Computed values

## hexagonal Ba3FeN3 [P63/m]
HSE results
calculated smallest valence-to-conduction band separation at the same k-point: 0.43 eV